Computed values

ordered AlSb0.75As0.25 in P-43m, cubic, substitutional hydrogen on the antimony site (H_Sb), an ordered alloy, in the growth that favours it most, with chemical potentials relative to the elements of -0.71 eV for H and -0.48 eV for Sb by r2SCAN+rVV10 with HSE06 band edges (remark: not checked against measurements) → formation energy E_f of the defect with charge +2 for a Fermi level at the top of the valence band 2.41 eV, formation energy E_f of the defect with charge +1 for a Fermi level at the top of the valence band 2.88 eV, formation energy E_f of the defect with charge 0 for a Fermi level at the top of the valence band 3.04 eV, formation energy E_f of the defect with charge -1 for a Fermi level at the top of the valence band 4.28 eV, formation energy E_f of the defect with charge -2 for a Fermi level at the top of the valence band 5.53 eV, defect formation enthalpy with the Fermi energy at midgap 3.04 eV
ordered AlSb0.125As0.875 in F-43m, cubic, substitutional silicon on the arsenic site (Si_As), an ordered alloy, on the 4b site with 4 Al neighbours at a mean 2.48 Å, in the growth that favours it most, with chemical potentials relative to the elements of 0 eV for Si and -1.25 eV for As by r2SCAN with HSE06 band edges + a hydrogenic model with r2SCAN's band mass (remark: not checked against measurements) → formation energy E_f of the defect with charge 0 for a Fermi level at the top of the valence band 1.44 eV